Computed values

amorphous InGaZnO4, O atom (bonded to 2 In and 1 Ga; 2.69 Å from the defect) at an O vacancy with one H 4.0 Å away (charge -1; as H on metal; the missing O was bonded to 1 In, 1 Ga and 1 Zn; the metals nearest to the vacant site are Ga at 1.4 Å, In at 1.7 Å, Zn at 2.2 Å, Zn at 3.3 Å and In at 3.5 Å) / DFT-r2SCAN (remark: such values missed their lab check; a learned potential made the glass; metals trap two of the electrons, and in HSE06 such forms are almost never as stable as charge +1; the sign means little, as η is near 1) / ¹⁷O quadrupole coupling C_Q (eQV_zz/h) 4.70 MHz / electric field gradient asymmetry parameter 0.91
In-Zn-O in the amorphous phase (In:Zn at. ratio 1:5), O atom (bonded to 2 In and 2 Zn at 2.01 to 2.21 Å), defect-free quenched configuration #4 / DFT-r2SCAN (remark: such values missed their lab check; a learned potential made the glass) / ¹⁷O quadrupole coupling C_Q (eQV_zz/h) 2.48 MHz / electric field gradient asymmetry parameter 0.65
Ga-Zn-O in the amorphous phase (Ga:Zn at. ratio 5:1), O atom (bonded to 3 Ga at 1.85 to 1.96 Å), defect-free quenched configuration #6 / DFT-r2SCAN (remark: such values missed their lab check; a learned potential made the glass) / ¹⁷O quadrupole coupling C_Q (eQV_zz/h) 3.53 MHz / electric field gradient asymmetry parameter 0.15
amorphous In-Ga-Zn oxide (In:Ga:Zn = 1:3:6), O atom (bonded to 1 In and 3 Zn; 3.49 Å from the defect) at an O vacancy (charge +2; the missing O was bonded to 4 Zn; nearest metals Zn at 2.1 Å, Zn at 2.6 Å, Zn at 2.8 Å, Zn at 2.9 Å and Ga at 3.5 Å) / LAK on r2SCAN geometries (remark: such values missed their lab check; a learned potential made the glass) / ¹⁷O quadrupole coupling C_Q (eQV_zz/h) -1.81 MHz
amorphous indium gallium zinc oxide with an atomic ratio of In:Ga:Zn = 1:2:1, O atom (bonded to 1 Ga and 3 Zn at 1.90 to 2.12 Å), defect-free quenched configuration #8 / HSE06 on r2SCAN geometries (remark: such values missed their lab check; a learned potential made the glass) / ¹⁷O quadrupole coupling C_Q (eQV_zz/h) 1.88 MHz
Ga-Zn-O in the amorphous phase (Ga:Zn at. ratio 1:1), O atom (bonded to 2 Ga and 1 Zn at 1.83 to 1.95 Å) (the higher in coupling of 2 such), defect-free quenched configuration #3 / HSE06 on r2SCAN geometries (remark: such values missed their lab check; a learned potential made the glass) / ¹⁷O quadrupole coupling C_Q (eQV_zz/h) 5.31 MHz
amorphous Ga-Zn oxide (Ga:Zn = 2:1), O atom (bonded to 2 Ga and 1 Zn; to 2 Ga without the defect; 3.13 Å from the defect) at interstitial H (charge -1; as H on metal; nearest metals Zn at 1.7 Å, Ga at 1.7 Å, Ga at 3.2 Å, Ga at 3.3 Å and Ga at 3.4 Å) / LAK on r2SCAN geometries (remark: such values missed their lab check; a learned potential made the glass; usually not the lowest form at this charge; includes a lasting rearrangement of the glass) / ¹⁷O quadrupole coupling C_Q (eQV_zz/h) 4.97 MHz
In-Zn-O in the amorphous phase (In:Zn at. ratio 5:1), O atom (bonded to 3 In and 1 Zn; 3.84 Å from the defect) at two interstitial H from a split H2 (charge 0; as one H on metal and a hydroxyl; the metals nearest to either H are In at 1.8 Å, Zn at 2.3 Å, Zn at 2.4 Å, In at 2.8 Å and In at 2.8 Å) / HSE06 on r2SCAN geometries (remark: such values missed their lab check; a learned potential made the glass; the sign means little, as η is near 1) / ¹⁷O quadrupole coupling C_Q (eQV_zz/h) -4.27 MHz
amorphous indium gallium zinc oxide with an atomic ratio of In:Ga:Zn = 1:1:2, O atom (bonded to 2 In and 2 Zn; 2.46 Å from the defect) at an O vacancy with one H 2.1 Å away (charge -1; as H on metal; the missing O was bonded to 1 Ga and 3 Zn; the metals nearest to the vacant site are Ga at 1.5 Å, Zn at 1.7 Å, Zn at 1.8 Å, Zn at 2.0 Å and Zn at 3.3 Å) / HSE06 on r2SCAN geometries (remark: such values missed their lab check; a learned potential made the glass; it may ionize in a larger cell; metals trap two of the electrons, and in HSE06 such forms are almost never as stable as charge +1) / ¹⁷O quadrupole coupling C_Q (eQV_zz/h) 1.92 MHz
amorphous indium gallium zinc oxide with an atomic ratio of In:Ga:Zn = 5:1:3, O atom (bonded to 1 In and 2 Zn; to 1 In and 3 Zn without the defect; 3.22 Å from the defect) at an O vacancy with one H 3.8 Å away (charge -1; as H on metal; the missing O was bonded to 1 Ga and 2 Zn; the metals nearest to the vacant site are In at 1.6 Å, In at 1.8 Å, Zn at 1.9 Å, Zn at 3.5 Å and In at 3.6 Å) / DFT-r2SCAN (remark: such values missed their lab check; a learned potential made the glass; it may ionize in a larger cell; metals trap two of the electrons, and in HSE06 such forms are almost never as stable as charge +1; the sign means little, as η is near 1) / ¹⁷O quadrupole coupling C_Q (eQV_zz/h) 4.41 MHz / electric field gradient asymmetry parameter 0.95
amorphous Ga2O3, O atom (bonded to 3 Ga at 1.85 to 1.90 Å), defect-free, quenched sample 8 / HSE06 on r2SCAN geometries (remark: such values missed their lab check; a learned potential made the glass) / ¹⁷O quadrupole coupling C_Q (eQV_zz/h) 6.24 MHz
amorphous indium gallium zinc oxide with an atomic ratio of In:Ga:Zn = 2:3:1, O atom (bonded to 1 Ga and 2 Zn; 2.91 Å from the defect) at interstitial H (charge -1; as H on metal; nearest metals In at 1.7 Å, Zn at 2.7 Å, Zn at 2.9 Å, Ga at 3.3 Å and Ga at 3.8 Å) / DFT-r2SCAN (remark: such values missed their lab check; a learned potential made the glass; usually not the lowest form at this charge; includes a lasting rearrangement of the glass) / ¹⁷O quadrupole coupling C_Q (eQV_zz/h) 3.69 MHz / electric field gradient asymmetry parameter 0.67
In-Ga-O in the amorphous phase (In:Ga at. ratio 2:1), O atom (bonded to 4 In; 2.56 Å from the defect) at an O vacancy holding one H (charge +1; as H on metal; the missing O was bonded to 4 In; nearest metals In at 2.2 Å, In at 2.2 Å, In at 2.5 Å, In at 2.6 Å and Ga at 3.6 Å) / LAK on r2SCAN geometries (remark: such values missed their lab check; a learned potential made the glass) / ¹⁷O quadrupole coupling C_Q (eQV_zz/h) 3.37 MHz
amorphous indium gallium zinc oxide with an atomic ratio of In:Ga:Zn = 5:1:6, O atom (bonded to 2 In and 2 Zn at 1.99 to 2.20 Å), defect-free quenched configuration #7 / HSE06 on r2SCAN geometries (remark: such values missed their lab check; a learned potential made the glass) / ¹⁷O quadrupole coupling C_Q (eQV_zz/h) 2.26 MHz
In-Zn-O in the amorphous phase (In:Zn at. ratio 2:1), O atom (bonded to 2 In and 2 Zn at 2.01 to 2.13 Å), defect-free quenched configuration #6 / DFT-r2SCAN (remark: such values missed their lab check; a learned potential made the glass) / ¹⁷O quadrupole coupling C_Q (eQV_zz/h) -2.26 MHz / electric field gradient asymmetry parameter 0.35
In-Zn-O in the amorphous phase (In:Zn at. ratio 1:2), O atom (bonded to 2 In and 1 Zn; to 2 In and 2 Zn without the defect; 2.71 Å from the defect) at interstitial H (charge +1; as a hydroxyl; nearest metals Zn at 2.3 Å, In at 2.7 Å, Zn at 2.8 Å, In at 2.9 Å and Zn at 3.0 Å) / HSE06 on r2SCAN geometries (remark: such values missed their lab check; a learned potential made the glass; includes a lasting rearrangement of the glass) / ¹⁷O quadrupole coupling C_Q (eQV_zz/h) 5.28 MHz
amorphous In-Ga oxide (In:Ga = 1:5), O atom (bonded to 2 In and 2 Ga; 3.15 Å from the defect) at interstitial H (charge -1; as a hydroxyl; nearest metals In at 2.5 Å, Ga at 2.6 Å, Ga at 2.6 Å, In at 3.0 Å and Ga at 3.2 Å) / HSE06 on r2SCAN geometries (remark: such values missed their lab check; a learned potential made the glass; metals trap two of the electrons, and in HSE06 such forms are almost never as stable as charge +1) / ¹⁷O quadrupole coupling C_Q (eQV_zz/h) -4.61 MHz
amorphous In-Ga-Zn oxide (In:Ga:Zn = 4:1:1), O atom (bonded to 1 In, 1 Ga and 1 Zn; to 2 In, 1 Ga and 1 Zn without the defect; 3.11 Å from the defect) at an O vacancy holding one H (charge -1; as H on metal; the missing O was bonded to 2 In, 1 Ga and 1 Zn; nearest metals Zn at 2.0 Å, In at 2.2 Å, In at 2.3 Å, Ga at 2.5 Å and Ga at 3.3 Å) / DFT-r2SCAN (remark: such values missed their lab check; a learned potential made the glass; it may ionize in a larger cell; metals trap two of the electrons, and in HSE06 such forms are almost never as stable as charge +1) / ¹⁷O quadrupole coupling C_Q (eQV_zz/h) 4.17 MHz / electric field gradient asymmetry parameter 0.23
In₂O₃ in the amorphous phase, O atom (bonded to 4 In at 2.17 to 2.46 Å), defect-free quenched configuration #7 / HSE06 on r2SCAN geometries (remark: such values missed their lab check; a learned potential made the glass) / ¹⁷O quadrupole coupling C_Q (eQV_zz/h) 3.70 MHz
amorphous In-Ga-Zn oxide (In:Ga:Zn = 3:2:1), O atom (bonded to 1 In, 2 Ga and 1 Zn at 1.93 to 2.38 Å), defect-free, quenched sample 4 / DFT-r2SCAN (remark: such values missed their lab check; a learned potential made the glass) / ¹⁷O quadrupole coupling C_Q (eQV_zz/h) -1.22 MHz / electric field gradient asymmetry parameter 0.75
In-Zn-O in the amorphous phase (In:Zn at. ratio 1:1), O atom (bonded to 2 In and 2 Zn; 3.74 Å from the defect) at interstitial H (charge -1; as a hydroxyl; nearest metals In at 2.5 Å, In at 2.7 Å, In at 2.8 Å, In at 2.8 Å and In at 3.1 Å) / DFT-r2SCAN (remark: such values missed their lab check; a learned potential made the glass; it may ionize in a larger cell; metals trap two of the electrons, and in HSE06 such forms are almost never as stable as charge +1) / ¹⁷O quadrupole coupling C_Q (eQV_zz/h) 2.59 MHz / electric field gradient asymmetry parameter 0.47
In-Ga-O in the amorphous phase (In:Ga at. ratio 3:1), O atom (bonded to 3 In; 3.00 Å from the defect) at an O vacancy with one H 3.7 Å away (charge -1; as H on metal; the missing O was bonded to 2 In and 1 Ga; the metals nearest to the vacant site are In at 2.0 Å, In at 2.0 Å, In at 3.4 Å, In at 3.4 Å and In at 3.5 Å) / HSE06 on r2SCAN geometries (remark: such values missed their lab check; a learned potential made the glass; metals trap two of the electrons, and in HSE06 such forms are almost never as stable as charge +1) / ¹⁷O quadrupole coupling C_Q (eQV_zz/h) 4.23 MHz
In-Ga-O in the amorphous phase (In:Ga at. ratio 1:2), O atom (bonded to 2 In and 2 Ga; 2.58 Å from the defect) at an O vacancy (charge +2; the missing O was bonded to 1 In and 2 Ga; nearest metals Ga at 2.1 Å, Ga at 2.2 Å, In at 2.9 Å, In at 3.3 Å and Ga at 3.4 Å) / LAK on r2SCAN geometries (remark: such values missed their lab check; a learned potential made the glass) / ¹⁷O quadrupole coupling C_Q (eQV_zz/h) 3.78 MHz
amorphous Ga-Zn oxide (Ga:Zn = 1:5), O atom (bonded to 1 Ga and 3 Zn; 3.04 Å from the defect) at an O vacancy with one H 2.1 Å away (charge -1; as H on metal; the missing O was bonded to 1 Ga and 2 Zn; the metals nearest to the vacant site are Ga at 1.4 Å, Zn at 1.7 Å, Zn at 1.7 Å, Zn at 2.9 Å and Ga at 3.2 Å) / HSE06 on r2SCAN geometries (remark: such values missed their lab check; a learned potential made the glass; metals trap two of the electrons, and in HSE06 such forms are almost never as stable as charge +1; the sign means little, as η is near 1) / ¹⁷O quadrupole coupling C_Q (eQV_zz/h) -1.31 MHz
In-Ga-O in the amorphous phase (In:Ga at. ratio 1:1), O atom (bonded to 2 In and 1 Ga; 3.41 Å from the defect) at an O vacancy (charge +2; the missing O was bonded to 1 In and 2 Ga; nearest metals In at 2.4 Å, Ga at 2.9 Å, In at 3.3 Å, Ga at 3.4 Å and Ga at 3.5 Å) / LAK on r2SCAN geometries (remark: such values missed their lab check; a learned potential made the glass; includes a lasting rearrangement of the glass) / ¹⁷O quadrupole coupling C_Q (eQV_zz/h) 5.75 MHz
amorphous In-Ga-Zn oxide (In:Ga:Zn = 1:1:4), O atom (of a hydroxyl; neighbours Zn at 1.99 Å (which has 4 O), In at 2.17 Å (6 O), Ga at 2.27 Å (5 O); H at 0.982 Å; 0.98 Å from the defect) at interstitial H (charge +1; as a hydroxyl; nearest metals Zn at 2.3 Å, Ga at 2.6 Å, Ga at 2.7 Å, In at 2.9 Å and Zn at 2.9 Å) / LAK on r2SCAN geometries (remark: such values missed their lab check; a learned potential made the glass) / ¹⁷O quadrupole coupling C_Q (eQV_zz/h) -5.23 MHz / electric field gradient asymmetry parameter 0.44
amorphous indium gallium zinc oxide with an atomic ratio of In:Ga:Zn = 2:1:2, O atom (bonded to 3 In; 2.09 Å from the defect) at interstitial H (charge +1; as a hydroxyl; nearest metals Zn at 2.5 Å, Zn at 2.6 Å, In at 2.8 Å, In at 2.8 Å and In at 3.2 Å) / HSE06 on r2SCAN geometries (remark: such values missed their lab check; a learned potential made the glass; includes a lasting rearrangement of the glass) / ¹⁷O quadrupole coupling C_Q (eQV_zz/h) 4.34 MHz
amorphous indium gallium zinc oxide with an atomic ratio of In:Ga:Zn = 2:1:3, O atom (bonded to 3 In and 1 Zn; 3.75 Å from the defect) at interstitial H (charge -1; as a hydroxyl; nearest metals Zn at 2.4 Å, Ga at 2.4 Å, In at 2.6 Å, In at 2.8 Å and Zn at 3.0 Å) / HSE06 on r2SCAN geometries (remark: such values missed their lab check; a learned potential made the glass; metals trap two of the electrons, and in HSE06 such forms are almost never as stable as charge +1) / ¹⁷O quadrupole coupling C_Q (eQV_zz/h) 2.65 MHz
amorphous indium gallium zinc oxide with an atomic ratio of In:Ga:Zn = 1:4:1, O atom (bonded to 2 In and 2 Zn; 2.73 Å from the defect) at interstitial H (charge -1; as H on metal; nearest metals In at 1.8 Å, Ga at 2.2 Å, Ga at 2.5 Å, Ga at 2.7 Å and In at 2.8 Å) / LAK on r2SCAN geometries (remark: such values missed their lab check; a learned potential made the glass; usually not the lowest form at this charge; includes a lasting rearrangement of the glass) / ¹⁷O quadrupole coupling C_Q (eQV_zz/h) 1.95 MHz
amorphous indium gallium zinc oxide with an atomic ratio of In:Ga:Zn = 10:1:1, O atom (bonded to 4 In; 3.27 Å from the defect) at an O vacancy (charge +2; the missing O was bonded to 4 In; nearest metals In at 2.1 Å, In at 2.2 Å, In at 2.5 Å, In at 2.7 Å and In at 3.0 Å) / HSE06 on r2SCAN geometries (remark: such values missed their lab check; a learned potential made the glass; includes a lasting rearrangement of the glass) / ¹⁷O quadrupole coupling C_Q (eQV_zz/h) 3.95 MHz
amorphous indium gallium zinc oxide with an atomic ratio of In:Ga:Zn = 3:1:2, O atom (bonded to 4 In; 3.91 Å from the defect) at interstitial H (charge -1; as H on metal; nearest metals In at 1.9 Å, In at 2.0 Å, Zn at 2.3 Å, Zn at 2.8 Å and In at 3.2 Å) / HSE06 on r2SCAN geometries (remark: such values missed their lab check; a learned potential made the glass; usually not the lowest form at this charge) / ¹⁷O quadrupole coupling C_Q (eQV_zz/h) 4.67 MHz